Computed values

With rev-vdW-DF2, we obtain for a sheet of AsSeCl [P21/m] (1 layer) a calculated band gap of 1.31 eV. Calculations on the (110) facet of Ca1 Ge1 Sr1 [F4̄3m] (slab thickness = 13.0 Å) with HSE06 hybrid DFT yield a calculated E_g^dir of 0.642 eV.